We ran transition-state theory on r²SCAN+rVV10 on the reaction Ru(tmm)(CO)3 → C7H5O3Ru* + H* (by C-H scission; Ru(tmm)(CO)3 = tricarbonyl(trimethylenemethane)ruthenium) at a full inhibitor layer of hexafluoroacetylacetone (enol) (bound by Hhfac → C5HO2F6* + ½ H2; 2.5 per nm²) on bare Ru(0001) surface (surface cell area 1.57 nm², p = 10 Pa) (remark: not checked against measurements; assumes that the H is carried off; the inhibitors move aside, over an unknown barrier; with estimated vibrations) and found that its log10 of the net rate per site in s⁻¹ at 150 °C, ignoring competing reactions is -12.4, its log10 of the net rate per site in s⁻¹ at 250 °C, ignoring competing reactions is -10.3 and its log10 of the net rate per site in s⁻¹ at 350 °C, ignoring competing reactions is -8.8.